Calculated properties

Calculations on a Ga atom (bonded to 4 O at 1.81 to 1.89 Å) in non-crystalline Ga-Zn oxide of metal composition Ga:Zn = 2:1 (defect-free, quenched sample 5) with r²SCAN (remark: such values missed their lab check; a learned potential made the glass) yield a quadrupole coupling C_Q of ⁷¹Ga of 16.4 MHz and a field-gradient asymmetry η of 0.71.
Calculations on a Ga atom (bonded to 5 O; to 6 O without the defect; 3.88 Å from the defect) at an O vacancy (charge +2; the missing O was bonded to 2 In and 1 Ga; nearest metals In at 1.6 Å, Ga at 2.6 Å, In at 2.6 Å, Ga at 3.1 Å and Ga at 3.6 Å) in non-crystalline In-Ga oxide of metal composition In:Ga = 1:2 with HSE06 on r²SCAN geometries (remark: such values missed their lab check; a learned potential made the glass; includes a lasting rearrangement of the glass) yield a quadrupole coupling C_Q of ⁷¹Ga of 10.2 MHz.
Calculations on a Ga atom (bonded to 5 O; to 4 O without the defect; 1.83 Å from the defect) at an O vacancy with one H 3.9 Å away (charge +1; as H on metal; the missing O was bonded to 3 Ga; the metals nearest to the vacant site are Ga at 1.8 Å, Ga at 2.1 Å, Ga at 2.4 Å, Ga at 2.9 Å and Ga at 3.2 Å) in non-crystalline Ga-Zn oxide of metal composition Ga:Zn = 5:1 with r²SCAN (remark: such values missed their lab check; a learned potential made the glass) yield a quadrupole coupling C_Q of ⁷¹Ga of -11.4 MHz and a field-gradient asymmetry η of 0.60.
With r²SCAN, we obtain for a Ga atom (bonded to 4 O at 1.80 to 1.85 Å) in Ga2O3 in the amorphous phase (defect-free, quenched sample 5) (remark: such values missed their lab check; a learned potential made the glass; the sign means little, as η is near 1) a quadrupole coupling C_Q of ⁷¹Ga of 13.2 MHz and a field-gradient asymmetry η of 1.